TiWSe2Te2 (No. 187), lattice parameters set to NbWSe2Te2 values by HSE06 hybrid DFT -> theoretical band gap Eg 0.00 eV